Simulation summary

We ran HSE06+D3(BJ) on a neutral gallium-on-indium antisite defect (Ga_In) (site 7 of 7) in In₇GaSe₆S₂ (#156) (48-atom cell) and found that its theoretical largest energy gap near the Fermi level is 1.219 eV and its theoretical gap between the highest occupied and lowest unoccupied levels is 1.219 eV.
We ran HSE06 on beryllium on the iridium site (Be_Ir) in IrGe₄ (#152) (1 in 6) and found that its substitution energy E_sub is 3.61 eV.
When Ta₄FeCo (#97) is calculated with EAM (force field), the G_Hill is 49.67 GPa, the isotropic Young's modulus in the Voigt–Reuss–Hill (VRH) scheme is 134.7 GPa, the C11 is 223.6 GPa, the C12 is 169.7 GPa, the C13 is 114.1 GPa and the C33 is 188.8 GPa.
When a slab cut parallel to the (101̄1) plane of AlB₂ (about 10 Å thick, with Mn for the outermost Al) is calculated with HSE06, the theoretical electronic band gap is 0.00 eV.
We ran LDA on cadmium on the gallium site (Cd_Ga) (site 4 of 4) in InGa₄Al₃As₈ (#6) (1 in 16) (remark: doubtful: it includes the strain energy of another functional's geometry) and found that its substitution energy E_sub is 1.12 eV.
When manganese on the iron site (Mn_Fe) in Zr₂FePtSb₂ (#122) (1 in 4) is calculated with r²SCAN (remark: doubtful), the net spin magnetisation per cell is 1 μB and the largest atomic spin magnetic moment is 1.731 μB.
We ran BLYP on Ti₆C₃SO (#5) and found that its atomic volume is 12.6 Å³/atom.
We ran HSE06 on the (001) facet of MgCu₄P₂ (#136) (3.7 Å film) (remark: doubtful: it includes the strain energy of another functional's geometry) and found that its surface energy is 0.74 J m⁻².
When an ultrathin sheet of NiV₂F₁₂ (#2) (2 layers) is calculated with HSE06, the ionisation energy is 9.97 eV.
We ran HSE06 on boron on the carbon site (B_C) (next to 2 Nb and 2 Si) in NbSi₂C₃ (#8) (1 in 15) and found that its density of states N(E) averaged over approximately E_F ± 0.4 eV is 0.212 states/eV per atom.
When a neutral sulfur-on-gold antisite defect (S_Au) in K₂AuAsS₄ (#11) (32-atom cell, from the pure elements) is calculated with r²SCAN, the energy of formation is 1.12 eV.
We ran HSE12s on the (110) facet of ordered NiGa₀.₈Al₀.₂ (#123) (8.2 Å film) and found that its work function φ is 4.84 eV.